DFT results

| Compound | System | Functional | Remark | Shortest cell edge in the pseudocubic setting [Å] | Second-longest pseudocubic lattice parameter [Å] | Longest pseudocubic lattice constant [Å] |
|---|---|---|---|---|---|---|
| monoclinic P21/c HfO₂ with 3.12% Mg substitution on the cation sublattice and, on the O sublattice, 1.56% charge-compensating plus 1.56% uncompensated vacancies | zero pressure, one Hf₃₁MgO₆₂ SQS | PBEsol | not checked against measurements | 5.098 | 5.166 | 5.265 |
| tetragonal P42/nmc ZrO₂:Al (12.5% of cation sites) with compensating vacancies on 3.12% of O sites, the dopants clustered on adjacent sites | no applied stress or strain, modeled with a Zr₂₈Al₄O₆₂ cell | LDA | not checked against measurements | 5.012 | 5.014 | 5.109 |